C8H8Br2CoN2S2 (space group C2/c) | r2SCAN+rVV10 | hole band mass in a direction inclined at 9° to [100] 6.5 m₀ | hole effective mass at 9° from the normal to the ab plane 14 m₀
C₁₅H₂₀BrNO₃ (space group P2₁) | r2SCAN+rVV10 | mh* (∥ b) 4.5 m₀ | hole effective mass at 13° from [101] 25 m₀
RbTlCu₂Cl₄ (space group I222) | r2SCAN+rVV10 | mh* (∥ b) 1.6 m₀ | a-axis hole effective mass 1.8 m₀ | hole effective mass along the c axis 2.5 m₀
CsNaO (space group P4/nmm) | r2SCAN+rVV10 | in-plane (ab) hole effective mass 3.1 m₀ | hole effective mass along the c axis 31 m₀
Ba₃HfS₅ (space group I4/mcm) | r2SCAN+rVV10 | in-plane (ab) hole effective mass 1.6 m₀ | hole effective mass along the c axis 0.41 m₀
Na₂LiInP₂ (space group Ibam) | r2SCAN | a-axis hole effective mass 0.53 m₀ | hole effective mass along the c axis 0.62 m₀ | mh* (∥ b) 2.2 m₀
C₂₄H₂₇NO₆ (space group P1) | r2SCAN+rVV10 | a-axis hole effective mass 1.4 m₀
K2TcF6 (space group P42/mnm) | r2SCAN | in-plane (ab) hole effective mass 34 m₀